Calculated properties

Calculations on the (010) surface of WRuO4 in Cmmm (13.7 Å film) with r2SCAN yield a work function φ of 5.3 eV. With BLYP, we obtain for monoclinic cobalt monogermanide (100) in C2/m, monoclinic (d_slab = 17.4 Å) a DOS near EF (about ±0.2 eV) of 0.685 states/eV per atom. Calculations on NbVN2 (11-20) in P3m1, trigonal (d_slab = 7.7 Å) with PBE yield a DOS near EF (about ±0.2 eV) of 0.591 states/eV per atom. With PBE, we obtain for the (11-20) surface of sudburyite (PdSb) in P63/mmc (8.1 Å film) (remark: doubtful: it includes the strain energy of another functional's geometry) an E_surf of 0.7 J m-2. Calculations on WC-type niobium nitride with PBEsol yield a unit-cell edge length a of 2.934 angstrom, a lattice constant c of 2.856 angstrom, a density of 8.339 g/cm^3, an average nearest-neighbor distance of 2.215 angstrom and a separation of the closest pair of atoms of 2.215 angstrom. Experimentally, it has a = 2.95 Å (WC type, Nb-rich limit of homogeneity range). Experimentally, NbN (cubic, Fm-3m) has a density of 8360 kg/m³. Calculations on ordered Hf0.5Zr0.5O2 in Pc, monoclinic with HSE06@PBE yield a calculated max. energy gap near EF of 5.710 eV and a calculated energy gap between occupied and unoccupied states of 5.710 eV. With PBE, we obtain for hcp Pt in P63/mmc a unit-cell edge length a of 2.760 angstrom, a lattice constant c of 4.769 angstrom, a density of 20.60 g/cm^3, an average nearest-neighbor distance of 2.760 angstrom and a separation of the closest pair of atoms of 2.760 angstrom. As measured, Pt (fc cubic, Fm-3m) has a density of 21.5 g/cm³ (293 K). With rSCAN, we obtain for a neutral Nb vacancy defect (6-fold site) in Nb3Ga2 in P4/mbm, tetragonal (gallium-rich, 30 atoms/cell) (remark: doubtful: it includes the strain energy of another functional's geometry) an energy of formation of 2.6 eV. Calculations on SnSiO4 in Cmmm with HSE06 yield a calculated band gap of 4.1 eV. Calculations on ordered HfSTe0.75Se0.25 in P1, triclinic with r2SCAN+D3(BJ) yield a volume per atom of 26 Å³ per atom. Calculations on rock-salt calcium selenide (110) (d_slab = 8.3 Å) with LDA yield an ionisation energy of 4.5 eV. With revPBE+D3, we obtain for a sheet of In2TeSe in R3m (2 layers) an orientationally averaged effective hole mass (harmonic average) of 1.509 m_0. With PBE, we obtain for LiNCO in Cm, monoclinic a unit-cell edge length a of 5.716 angstrom, a cell length b of 3.299 angstrom, a lattice constant c of 5.149 angstrom, a density of 1.800 g/cm^3, an average nearest-neighbor distance of 1.446 angstrom and an avg. distance from Li to its 6 NNs of 2.247 angstrom. Calculations on monoclinic strontium chromate (001) (d_slab = 6.9 Å) with PBEsol (remark: doubtful) yield an E_surf of 0.3 J m-2. With SevenNet-0 (machine-learned potential), we obtain for ordered Ba0.5Ca0.5SnO3 in Fm-3m, cubic a Debye temperature from elastic constants of 503.1 K. With PBEsol, we obtain for a thin film exposing the (11-20) face of aluminum nitride (around 11 Å in thickness) an electron affinity χ of 2.9 eV.